First-principles data

one Au adatom on strained W(110) (ε_xx = ε_yy = +1.5%) | r²SCAN+rVV10 | distance to the nearest W atom (at the easiest hop's saddle) 2.62 Å | height above the clean surface's outermost atom (at the easiest hop's saddle) 2.19 Å | Bader charge (at the easiest hop's saddle) -0.52 e | magnitude of its Hirshfeld spin moment (at the easiest hop's saddle) 0.00 μB